With rev-vdW-DF2, we obtain for an ordered monolayer of the carboxylic acid C7HF5O2 (R-COOH → RCOO* + ½ H2, R = pentafluorophenyl) on bare Au(111) substrate (packing density 2.75 molecules/nm², 1 per supercell) (remark: this kind of calculation missed its lab check; such tilts were far too large; without the herringbone reconstruction) a tilt of the tails from the surface normal of 55 degrees.
With r2SCAN+rVV10, we obtain for the band of the O-H stretch of hydrogen-bonded OH bonded to Hf and Si (one mode per cell) at the reacting site before the step O-H* + O-Hf(OH)3* → (O)2Hf(OH)2* + H2O (earlier: HfCl4 binds at O-H and loses Cl as HCl, then H2O replaces the grafted group's Cl with OH, releasing HCl (three times)) on amorphous SiO2 with a surface OH density of 4.1 nm⁻² (1.5 nm² surface cell) (remark: one small patch, and a learned potential made the glass) a mean length of the stretching bonds of 0.978 Å, a Cartesian force constant between the bond's two atoms (along the bond) of 41.8 eV/Å² and a hydrogen-bond length from H to O of 1.93 Å.
With PBEsol ΔSCF on r2SCAN+rVV10 geometries, we obtain for a surface In atom (bonded to 5 O, and to O of the adsorbate; 1.3 Å below the adsorbate-free surface's top heavy atom; one of 3 alike) beside the adsorbed product of the step OH* + H2O2 → OOH* + H2O on bixbyite-phase In2O3(111) after hydroxylation, with 3.4 OH/nm² in bridging positions (adsorbed at an areal density of 0.56/nm²) (remark: its calibration, in a metal, may not carry over; the product may have lower forms) a core-level In 3d5/2 binding energy (from the vacuum level of the adsorbate-free surface, calibrated to one measured line) of 448.59 eV.
With transition-state theory on RPBE with r2SCAN+rVV10's prefactor, we obtain for an Ag adatom on Zn(0001) (remark: the same calculation in r2SCAN+rVV10 missed its lab check on barriers; only a scale, as the barrier is under 3 kT) a rate per path of hopping in the easiest direction (25 °C) of 8.5e+10 s⁻¹, a rate per path of hopping in the easiest direction (100 °C) of 1.4e+11 s⁻¹, a rate per path of hopping in the easiest direction (250 °C) of 2.6e+11 s⁻¹ and a rate per path of hopping in the easiest direction (400 °C) of 3.7e+11 s⁻¹.
Calculations on the gas-phase dissociative electron attachment e⁻ + Y(NMe2)3 → Y(NMe2)2 + NMe2⁻ with B2GP-PLYP-D3(BJ)//ωB97X-D3(BJ) (remark: not checked against measurements) yield a thermochemical threshold energy at 0 K of 3.08 eV.
Calculations on a Ga atom (bonded to 5 O; 2.51 Å from the defect) at an O vacancy holding one H (charge +1; as H on metal; the missing O was bonded to 3 Ga; nearest metals Ga at 1.6 Å, Ga at 2.7 Å, Ga at 3.2 Å, Ga at 3.4 Å and Zn at 3.4 Å) in amorphous Ga-Zn oxide (Ga:Zn = 2:1) with r2SCAN (remark: such values missed their lab check; a learned potential made the glass) yield a quadrupole coupling C_Q of ⁷¹Ga of 24.1 MHz and a field-gradient asymmetry η of 0.43.
Calculations on the lithium interstitial complexed with gallium-site zinc in ZB gallium(III) arsenide (charge 0, atom: Li with 4 As at 2.46 to 2.53 Å, 1 Zn at 2.79 Å and 5 Ga at 2.88 to 2.95 Å, part of the defect) with r2SCAN yield a Bader charge of Li (ground state) of 0.84 e.
With HSE06, we obtain for V_As near the interface of Al2O3 with cation-terminated In0.5Ga0.5As(001) (IF 1, upper cation-terminated (001) In0.5Ga0.5As face against Al2O3, depth 4.9 Å in In0.5Ga0.5As, NN: 2 Ga, 2 In) (remark: one site in one model; one charge is only metastable; includes a wider rearrangement of the stack; this method missed its lab check) a transition level above valence band of In0.5Ga0.5As (+1/-1) of 0.77 eV, a transition level below conduction band of In0.5Ga0.5As (+1/-1) of -0.25 eV, a transition level above valence band of amorphous Al2O3 (+1/-1) of 3.16 eV, a transition level below conduction band of amorphous Al2O3 (+1/-1) of 2.28 eV, a transition level above valence band of In0.5Ga0.5As (-1/-2) of 1.17 eV and a transition level below conduction band of In0.5Ga0.5As (-1/-2) of -0.65 eV.